First-principles data

r2SCAN gives the Al2GeSe (110) surface (I-42d) (Al2GeSe-terminated, with Al2GeSe beneath, from the bulk band edges) an ionization potential of 5.28 eV.

HSE06 gives the (10-10) surface of gallium mononitride (GaN) (GaN-terminated, with GaN beneath, from the bulk band edges) an ionization potential of 6.38 eV. Measurements on GaN (P63mc) find an ionisation energy of 7.5 eV (p-type; sum of electron affinity and band gap).

HSE06 predicts that the (1-10) surface of C12H10Eu2O16 (P-1) (ending in H over half a plane of O and H, from the bulk band edges) has an ionization potential of 7.89 eV.

HSE06 predicts that the wurtzite indium monophosphide (11-20) surface (P63mc) (InP-terminated, with InP beneath, from the bulk band edges) has an ionization potential of 5.49 eV. Experimentally, InP (F-43m) has an ionisation energy of 5.7 eV (photoemission threshold).

HSE06 predicts that the Gd2O4Zn (311) surface (C2/m) (Gd2ZnO-terminated, with 3 O beneath, from the bulk band edges) has an ionization potential of 5.78 eV.

HSE06 predicts that the beta-plumbous fluoride (110) surface (terminated by a half layer of PbF2, with PbF2 beneath, from the bulk band edges) has an ionization potential of 7.27 eV.

r²SCAN+U predicts that the AlNiO6Y2 (010) surface (P21/c) (O-terminated, with O and Y beneath, from the bulk band edges) has an ionization potential of 6.36 eV.

HSE06 gives the Au3P7Sn (010) surface (P21/m) (Au-terminated, with 2 P beneath, from the bulk band edges) an ionization potential of 5.58 eV.

r2SCAN predicts that the Ba2H6Mg (0001) surface (P-3m1) (Ba-terminated, with 3 H beneath, from the bulk band edges) has an ionization potential of 3.77 eV.

r2SCAN gives the Mg2S2SeZn (100) surface (Cmc21) (ZnSe-terminated, with S beneath, from the bulk band edges) an ionization potential of 6.84 eV.

r2SCAN predicts that the CaCu4O8Sr3 (111) surface (Pmmm) (CuO-terminated, with SrO, CuO and CaO beneath, from the bulk band edges) has an ionization potential of 4.80 eV.

r2SCAN gives the ClO4Sr2V (010) surface (Pbcm) (Sr-terminated, with 2 O beneath, from the bulk band edges) an ionization potential of 6.38 eV.